Computed values

Hg2CdTe3 (#36) by GGA-PBEsol => formation energy -0.21 eV/atom
CsLi5Bi2 (P3m1) by DFT-LDA => formation energy -0.54 eV/atom
HgCdGeSiP4 (#82) by r²SCAN => formation energy -0.14 eV/atom
Sc4SbBi3 (#13) by HSE (remark: doubtful: it includes the strain energy of another functional's geometry) => formation energy -0.93 eV/atom
Ba2Se3 (Cmc21) by MACE-MPA-0 (machine-learned potential) => formation energy -1.59 eV/atom
Sc4Rh5In (P4/mmm) by r²SCAN => formation energy -1.00 eV/atom
V2Nb4C3 (#157) by HSE (remark: doubtful: it includes the strain energy of another functional's geometry) => formation energy -0.60 eV/atom
Al4CuNiPtCo (#107) by r²SCAN => formation energy -0.66 eV/atom